DFT results

Crystal  Theory  Remark  Bond dissociation energy at 0 K [eV]
the gas-phase dissociation GeH2(OMe2) → GeH2 + Me2O  CCSD(T)//ωB97X-D3(BJ)  not checked against measurements  0.70